Computed values

r2SCAN run on amorphous-phase InGaZnO₄, O atom (bonded to 1 Ga and 2 Zn; 3.46 Å from the defect) at an O vacancy holding one H (charge +1; as H on metal; the missing O was bonded to 1 In, 1 Ga and 1 Zn; nearest metals Zn at 1.9 Å, Ga at 2.0 Å, In at 2.2 Å, Ga at 2.6 Å and Ga at 2.9 Å) (remark: such values missed their lab check; a learned potential made the glass; the sign means little, as η is near 1) finished: ¹⁷O QCC (C_Q) = 3.49 MHz, quadrupolar asymmetry = 0.98